carbon replacing silicon at the interface between NiSi(101) and Si(111), incorporated dose: 1.95x10^14 at/cm2; r²SCAN (remark: another sort of site lies lower; a lone dopant may differ; an idealized interface; this method failed its lab check); relative energy (Ni site in the 2nd atomic layer of NiSi vs. main interface site) -0.24 eV; energy at the Si site in bulk NiSi relative to the main interface site 2.36 eV; energy at the Ni site in bulk NiSi relative to the main interface site 1.13 eV
P in place of Ge or Si at the interface of Si0.5Ge0.5 on Ge(001), 1.55×10¹⁴ per cm²; r²SCAN (remark: the alloy is an ordered stand-in); relative energy (Ge site in the 2nd atomic layer of Si₀.₅Ge₀.₅ vs. main interface site) 0.00 eV; energy at the Si site in bulk Si₀.₅Ge₀.₅ relative to the main interface site 0.03 eV; energy at the Ge site in bulk Si₀.₅Ge₀.₅ relative to the main interface site -0.06 eV
Al in place of Ge or Si at the interface of SiO2 on Si0.5Ge0.5(001), 1.62×10¹⁴ per cm²; HSE06 (remark: energies inside the insulator are largely the cost of charging the slab; an idealized interface; this method failed its lab check); energy at the Si site in bulk Si₀.₅Ge₀.₅ relative to the main interface site 0.93 eV; energy of the Si-site substitutional defect in the first atomic layer on the Si₀.₅Ge₀.₅ side, relative to the primary interface site 0.00 eV
Si₀.₇₅Ge₀.₂₅/Si(001) heterojunction with Bi on an interfacial Ge or Si site, incorporated dose: 1.69x10^14 at/cm2; HSE06 (remark: the alloy is an ordered stand-in); site energy w.r.t. the main interface site (substitutional, bulk-like Si) 0.04 eV; energy for Si-site substitution in the second atomic layer of Si with respect to the main interfacial site 0.02 eV; relative energy (Ge site in the 2nd atomic layer of Si₀.₇₅Ge₀.₂₅ vs. main interface site) 0.00 eV; energy at the Ge site in bulk Si₀.₇₅Ge₀.₂₅ relative to the main interface site 0.00 eV